| Formula | Symmetry | Case | Functional | Remark | Result |
|---|---|---|---|---|---|
| substitutional Al on the Mo site next to S vacancy in freestanding 2H-MoS2 monolayer | - | - | r2SCAN+rVV10 | such values missed their lab check | transition level above valence band (+1/0) 0.02 eV; transition level below conduction band (+1/0) 1.75 eV; transition level relative to the vacuum level (+1/0) -6.14 eV; transition level above valence band (0/-1) 0.96 eV; transition level below conduction band (0/-1) 0.81 eV; transition level relative to the vacuum level (0/-1) -5.20 eV |
| wurtzite gallium mononitride | No. 186 | native Ga interstitial paired with substitutional B on the Ga site (Ga(i)–B(Ga)), ground-state configuration in each charge state | DFT-HSE06 | not checked against measurements | transition level above valence band (+1/0) 3.04 eV; pressure coefficient of the transition level's height above the valence band (+1/0) 10 meV/GPa; pressure coefficient of the transition level's depth below the conduction band (+1/0) 28 meV/GPa |
| zinc-blende AlP | F-43m | Li on Al's site | DD-RSH-CAM | a charge may not be stable | transition level above valence band (0/-1) 0.81 eV; transition level below conduction band (0/-1) 1.68 eV; transition level above valence band (-1/-2) 1.04 eV; transition level below conduction band (-1/-2) 1.45 eV |
| Al7BN8 | No. 8 | substitutional K on the B site (KB), chemically ordered alloy | DFT-HSE06 | a charge may not be stable; the host's gap may be too narrow | transition level above valence band (+4/+3) 0.22 eV; transition level below conduction band (+4/+3) 4.83 eV |
| ordered Mg0.75Cd0.25Te | No. 215 | substitutional Pb on the Mg site (PbMg), chemically ordered alloy | G0W0 from r2SCAN + r2SCAN+rVV10 relaxation energies | spin-orbit coupling matters here, and is left out; the host's gap may be too narrow; not converged with the cell's size; not checked against measurements | transition level above valence band (+1/0) 1.05 eV |
| HfZrO4 | Pc | Mg on Hf's site next to interstitial H, net spin 0 μB at charge +1 and 1 μB at charge 0 | DFT-r2SCAN | one charge is never the lowest (negative U); this method missed its lab check | transition level above valence band (+1/0) 0.64 eV; transition level below conduction band (+1/0) 3.83 eV |
| V_N–Cd_B pair in isolated 1L h-BN | - | - | rev-vdW-DF2 | such values missed their lab check | transition level above valence band (0/-1) 4.01 eV; transition level relative to the vacuum level (0/-1) -1.96 eV |
| antimony adatom on a free-standing trigonal-prismatic (2H) WSe2 monolayer | - | - | dielectric-dependent range-separated hybrid r2SCAN | a charge is only barely stable; such values missed their lab check | transition level above valence band (0/-1) 2.48 eV; transition level below conduction band (0/-1) 0.10 eV; transition level relative to the vacuum level (0/-1) -3.29 eV |
| Br_Se in free-standing monolayer InSe | - | - | rev-vdW-DF2 | such values missed their lab check | transition level above valence band (+1/-1) 1.43 eV; transition level below conduction band (+1/-1) 0.03 eV; transition level relative to the vacuum level (+1/-1) -4.72 eV |
| β-gallium sesquioxide | No. 12 | native O interstitial paired with substitutional Zr on the Ga site (O(i)–Zr(Ga)), ground-state configuration in each charge state | DFT-r2SCAN | not checked against measurements | transition level above valence band (+1/-1) 1.52 eV; pressure coefficient of the transition level's height above the valence band (+1/-1) 13 meV/GPa; pressure coefficient of the transition level's depth below the conduction band (+1/-1) 32 meV/GPa |
| trigonal lithium metaniobate | - | substitutional vanadium on the Li site | DD-RSH-CAM | less sure for a partly filled d or f shell; this method missed its lab check | transition level above valence band (+4/+3) 2.10 eV; transition level below conduction band (+4/+3) 4.09 eV; transition level above valence band (+3/+2) 2.85 eV; transition level below conduction band (+3/+2) 3.34 eV; transition level above valence band (+2/+1) 4.60 eV; transition level below conduction band (+2/+1) 1.59 eV |
| 4H-carborundum | - | native C interstitial paired with substitutional Mg on the Si site (C(i)–Mg(Si)), ground-state configuration in each charge state | DFT-HSE06 | not checked against measurements | transition level above valence band (0/-1) 1.84 eV; pressure coefficient of the transition level's height above the valence band (0/-1) 2 meV/GPa; pressure coefficient of the transition level's depth below the conduction band (0/-1) 0 meV/GPa |
| zircon-type hafnium(IV) silicate | - | substitutional Ni on the Hf site (NiHf) | DFT-HSE06 | less sure for a partly filled d or f shell; a charge may not be stable; the host's gap may be too narrow; this method missed its lab check | transition level above valence band (+2/+1) 0.01 eV; transition level below conduction band (+2/+1) 7.23 eV |
| cubic diamond (carbon) | - | native C interstitial (C(i)), total magnetic moment 0 μB for q = 0 and 1 μB for q = -1 | DFT-HSE06 | the spin is unsure; may be a broken-symmetry spin state | transition level above valence band (0/-1) 4.21 eV; transition level below conduction band (0/-1) 1.08 eV |
| cubic perovskite strontium titanium trioxide | - | interstitial Ag atom (Ag(i)) | G0W0 from r2SCAN + r2SCAN relaxation energies | a lower state may be missing; less sure for a partly filled d or f shell; the host's gap is unsure; not converged with the cell's size; not checked against measurements | transition level above valence band (+3/+2) 0.98 eV; transition level above valence band (+2/+1) 1.38 eV |
| rhombohedral yttrium oxide fluoride | - | substitutional Nb on the Y site (NbY) | G0W0 from r2SCAN + r2SCAN relaxation energies | less sure for a partly filled d or f shell; the host's gap may be too narrow; not converged with the cell's size; not checked against measurements | transition level above valence band (+2/+1) 4.08 eV |
| ordered Ga0.5Al0.5Sb | No. 115 | interstitial F atom (F(i)), chemically ordered alloy | DFT-HSE06 | a charge may not be stable; a lower state may be missing; spin-orbit coupling matters here, and is left out; this method missed its lab check | transition level above valence band (+1/-1) 0.09 eV; transition level below conduction band (+1/-1) 1.00 eV |
| monoclinic zirconium(IV) oxide | - | substitutional Cl on the O site (ClO), 3-fold Zr-coordinated O site, mean distance 2.09 Å, total magnetic moment 1 μB for q = +2 and 0 μB for q = +1 | DFT-HSE06 | one charge is never the lowest (negative U); the host itself traps this carrier about as well | transition level above valence band (+2/+1) 0.42 eV; transition level below conduction band (+2/+1) 4.87 eV |
| rhombohedral barium metatitanate | - | substitutional Ir on the Ti site (IrTi) | G0W0 from r2SCAN + r2SCAN relaxation energies | spin-orbit coupling matters here, and is left out; less sure for a partly filled d or f shell; a charge may not be stable; the host's gap is unsure; not converged with the cell's size; not checked against measurements | transition level above valence band (0/-1) 1.90 eV |
| an extra Ru atom in amorphous TiSi2O6 | - | mean over cells' lowest sites | HSE06 on r2SCAN geometries | not checked against measurements; a learned potential made the glass; charge or spin leaves the guest in some cells | transition level above valence band (+2/+1) 2.92 eV |
| quartz-type germanium(IV) oxide | - | substitutional Mg on the Ge site (MgGe), ground-state configuration in each charge state | DFT-r2SCAN | a doubtful state; not checked against measurements | transition level above valence band (0/-1) 1.18 eV; pressure coefficient of the transition level's height above the valence band (0/-1) 71 meV/GPa; pressure coefficient of the transition level's depth below the conduction band (0/-1) -30 meV/GPa |
| ferroelectric lithium metatantalate | No. 161 | substitutional Pd on the Li site (PdLi) | DD-RSH-CAM | less sure for a partly filled d or f shell | transition level above valence band (+3/+1) 2.74 eV; transition level below conduction band (+3/+1) 3.80 eV; transition level above valence band (+1/0) 4.30 eV; transition level below conduction band (+1/0) 2.24 eV; transition level above valence band (0/-1) 4.98 eV; transition level below conduction band (0/-1) 1.56 eV |
| monoclinic hafnium(IV) oxide | - | substitutional Ti on the Hf site paired with substitutional Mg on the Hf site (TiHf–MgHf), ground-state configuration in each charge state | DFT-r2SCAN | the pair may not be bound; not checked against measurements | transition level above valence band (-2/-3) 3.91 eV; pressure coefficient of the transition level's height above the valence band (-2/-3) 31 meV/GPa; pressure coefficient of the transition level's depth below the conduction band (-2/-3) -26 meV/GPa |
| silicon carbodiimide nitride | No. 41 | substitutional Ir on the C site (IrC) | G0W0 from r2SCAN + r2SCAN relaxation energies | spin-orbit coupling matters here, and is left out; less sure for a partly filled d or f shell; a charge may not be stable; the carriers may be the host's own; the host's gap may be too narrow; not converged with the cell's size; not checked against measurements | transition level above valence band (+2/+1) 0.23 eV |